| Crystal | Case | Theory | Remark | Result |
|---|---|---|---|---|
| cubic Sc$_{2}$O$_{3}$ | (Zr$_{\mathrm{Sc}}$–V$_{\mathrm{Sc}}$) defect complex, charge -2, on the Sc site with 6 O at 2.12 Å and the Sc site with 6 O at 2.08 to 2.16 Å, atom: O with 2 Sc at 2.02 to 2.03 Å and 1 Zr at 2.06 Å, 2.1 Å from the defect | PBEsol ΔSCF on r²SCAN geometries | such values missed their lab check | O 1s core-level shift relative to the perfect crystal -0.72 eV |
| Si(110), with one H on each top Si atom | O atom (in CH3O2; bonded to C, and to Si of the surface) of reacted HCOOH (turned into CH3O2 (with H from the slab, on Si)), coverage 0.80 per nm² | PBEsol ΔSCF on r²SCAN+rVV10 geometries | not checked against measurements; other products may be lower | chemical shift ΔE$_{b}$ of the oxygen 1s binding energy relative to oxygen bonded to carbon in HCOOH vapour -2.48 eV |
| amorphous InGaZnO$_{4}$ capped with amorphous Al$_{2}$O$_{3}$ | O atom (bonded to 1 Zn at 1.95 Å, 1 Ga at 1.97 Å and 1 In at 2.21 Å; 2.9 Å from the defect's centre; 5.4 Å into the amorphous InGaZnO4 from the interface) at interstitial O (charge -2; 6.4 Å into the amorphous InGaZnO4 from the interface) in a stack | r²SCAN ΔSCF on HSE06 geometries | atoms' shifts narrowly missed their lab check; one small model of the interface; includes a wider rearrangement of the stack | O 1s CLS vs. the same atom with the defect absent -0.83 eV |
| amorphous 3:1:1 indium-gallium-zinc oxide | O atom (of a hydroxyl; neighbours Zn at 2.10 Å (which has 5 O), In at 2.21 Å (4 O), In at 2.30 Å (6 O); H at 0.968 Å; 0.97 Å from the defect) at interstitial H (charge -1; as a hydroxyl; nearest metals Zn at 2.4 Å, Zn at 2.7 Å, In at 2.7 Å, In at 2.9 Å and In at 2.9 Å) | LAK ΔSCF on r²SCAN geometries | a learned potential made the glass; metals trap two of the electrons, and in HSE06 such forms are almost never as stable as charge +1; includes a lasting rearrangement of the glass; without the cell's charged background, about 0.2 eV higher per unit of positive charge | O 1s core-level binding energy shift relative to the O average in the defect-free film 1.84 eV |